First-principles data

## AuAg4In in Cmmm
HSE06 hybrid DFT results
average DOS within approximately ±0.2 eV of the Fermi level: 0.248 states/eV per atom

## (101) Mg4AgGa5 surface in P4/mmm, 11.9 Å thin film
r2SCAN meta-GGA results
average DOS within approximately ±0.2 eV of the Fermi level: 0.301 states/eV per atom

## (11-20) PtNi2Si3 surface in R3m, 7.4 Å thin film
r2SCAN meta-GGA results
average DOS within approximately ±0.2 eV of the Fermi level: 0.379 states/eV per atom

## HfSTe in P21/m
r2SCAN+rVV10 results
average DOS within approximately ±0.2 eV of the Fermi level: 0.050 states/eV per atom

## Mg4Pd3Au in R-3m
r2SCAN meta-GGA results
average DOS within approximately ±0.2 eV of the Fermi level: 0.320 states/eV per atom

## Ir3Sn4, (10-11) thin film, ~7 Å thick, outermost Sn replaced by Pb
r2SCAN meta-GGA results
remark: doubtful
average DOS within approximately ±0.2 eV of the Fermi level: 0.504 states/eV per atom

## (100) CaCo2P2 surface in P4/nmm, 3.8 Å thin film
r2SCAN meta-GGA results
average DOS within approximately ±0.2 eV of the Fermi level: 0.538 states/eV per atom
near-E_F spin polarization: -50.17 %
maximum site-projected spin moment: 1.505 μ_B

## (010) TiAlV2C4 surface in C2/m, 7.4 Å thin film
r2SCAN-L results
average DOS within approximately ±0.2 eV of the Fermi level: 0.401 states/eV per atom